Simulation summary

r²SCAN+D3(BJ) predicts that a neutral Mo vacancy (site 1 of 3) in Zr2TiMo3N6 [P312] (36-atom cell, from the pure elements) has an energy of formation of 1.57 eV.